Simulation summary

Q: What does r2SCAN give for Be2 Co1 Fe1 Ir2 Si2 (P-4m2)?
A: The permittivity at 633 nm (ε1) is 4.5 and the permittivity at 633 nm (ε2) is 16.

Q: What does r²SCAN shifted to the HSE06 gap + spin-orbit coupling give for Te3 Y2 (Fddd)?
A: The computed onset above band gap is 1.03 eV, the onset of direct absorption at 10 per μm is 2.17 eV, the direct absorption at 589 nm is 6.4 per μm and the efficiency of an ideal solar cell 0.5 μm thick by direct absorption is 9.7 %.